| Crystal | Space group | Case | Theory | Remark | Result |
|---|---|---|---|---|---|
| TiPtNi2Si4 | Pm, no. 6 | +1.5% uniaxial deformation along [001], cell otherwise fixed | PET-OMat-S (machine-learned potential) | doubtful: it relaxed to a cell whose proportions differ from the given one's by over 8% | E(ε) − E(0) 2.127 meV per atom; σ (uniaxial, tension positive) 3.285 GPa |
| marcasite-type ruthenium diantimonide | - | -2.4% isotropic strain within the (001) plane | vdW-DF-C09 | - | E(ε) − E(0) 27.26 meV per atom; mean biaxial stress (tension positive) -8.737 GPa |